Calculated properties

## AsGa₄P₂Sb (P3m1, No. 156)
PET-OMat-S (machine-learned potential) results
second-order elastic constant C44: 30.69 GPa
Poisson's ratio νH in the Hill approximation: 0.256
empirical-model Hv: 5.231 GPa
polycrystalline longitudinal elastic wave velocity vl: 4.747 km/s
aggregate shear-wave velocity VS: 2.717 km/s
θD from elastic constants: 312.5 K

## CoRh₂Ti₃ (P4/mmm, No. 123)
DFT-HSE06 results
remark: doubtful
net spin moment: 0.12 μB per atom

## RbICl (P-1)
rev-vdW-DF2 results
V/N: 39.6 Å³/atom

## Ba₂CuO₆Te (I4/mmm, No. 139)
HSEsol results
computed energy gap: 2.35 eV

## RhPt2Zn (Cmmm)
DFT (LDA) results
E_form: -0.31 eV per atom

## SeTeW (P3̄m1, No. 164)
rVV10 results
ρ: 8.992 g/cm^3
mean nearest-neighbour distance: 2.686 Å
lattice parameter along the a axis: 3.487 Å
lattice constant c: 13.69 Å
mean distance between the tungsten site and the 6 closest atoms: 2.686 Å

## AgBrI₂Sr (C2, No. 5)
DFT-HSE06 results
aggregate shear-wave velocity VS: 1.250 km/s
θD from elastic constants: 125.1 K

## SrPdF6 (R-3m)
rev-vdW-DF2 results
V/N: 13.5 Å³/atom